With ωB97M-V/SMD//B3LYP-D4 with no outer waters, we obtain for aqueous [Cr(NH3)4(OH)(H2O)]²⁺ (octahedral, quartet) a lowest Wiberg bond order from Cr to ammonia of 0.32, a highest Wiberg bond order from Cr to ammonia of 0.41, a Wiberg bond order from Cr to hydroxide of 0.61 and a Wiberg bond order from Cr to water of 0.28.